According to DFT-r2SCAN, MgGeO3 ilmenite ([1-100] axis strained by -1.5%, remaining dimensions unchanged) has an energy relative to the unstrained cell of 2.991 meV/atom and a uniaxial stress, positive in tension of -5.998 GPa.
According to DFT-HSE06, B2Al5P7 (R3m) has a density of 2.472 g/cm³, a mean distance to the nearest neighbour of 2.194 Å, a lattice constant a of 3.677 Å, a lattice constant c of 64.25 Å and a mean distance from the B site to its 4 nearest neighbours of 2.148 Å.